L10 NiCu (P4/mmm), -2.4% biaxial strain in the (001) plane, other dimensions held / GGA-PBE / mean Fermi velocity 3.200 10⁵ m/s